Ti3SbO2 (space group P-3m1) by HSE06 (remark: without LO-TO splitting) => highest Γ-point phonon frequency 454 cm^-1
ZrNi2Ge3 (space group I4/mmm) by PET-OMat-S (machine-learned potential) (remark: without LO-TO splitting) => highest Γ-point phonon frequency 334 cm^-1
tetragonal Zn₄Ga₂N (space group I4₁/amd) by PET-MAD-S 1.6 (machine-learned potential) (remark: without LO-TO splitting) => highest Γ-point phonon frequency 409 cm^-1
trigonal PoPBr (space group P3m1) by PET-MAD-S 1.6+D3(BJ) (machine-learned potential) (remark: without LO-TO splitting) => highest Γ-point phonon frequency 304 cm^-1
hexagonal Co₄PdCu (space group P-6) by EAM (force field) (remark: without LO-TO splitting) => highest Γ-point phonon frequency 291 cm^-1
hexagonal Sr₂NiAu (space group P6₃/mmc) by PBEsol (remark: without LO-TO splitting) => highest Γ-point phonon frequency 197 cm^-1
tetragonal SnCd₂HgS₄ (space group I-42m) by PET-OMat-S (machine-learned potential) (remark: without LO-TO splitting) => highest Γ-point phonon frequency 253 cm^-1
rhombohedral PoSe₂ (space group R-3m) by r²SCAN+rVV10 (remark: without LO-TO splitting) => highest Γ-point phonon frequency 201 cm^-1
Sc2V3Fe (space group P63/mmc) by r2SCAN (remark: without LO-TO splitting) => highest Γ-point phonon frequency 283 cm^-1
MgBeSe2 (space group I-42d) by PET-OMat-S (machine-learned potential) (remark: without LO-TO splitting) => highest Γ-point phonon frequency 491 cm^-1
rhombohedral Li₂CaAg₂Sb₂ (space group R-3m) by PET-OMAD-S (machine-learned potential) (remark: without LO-TO splitting) => highest Γ-point phonon frequency 341 cm^-1
RuPtP (space group F-43m) by PET-OMAD-S (machine-learned potential) (remark: without LO-TO splitting) => highest Γ-point phonon frequency 325 cm^-1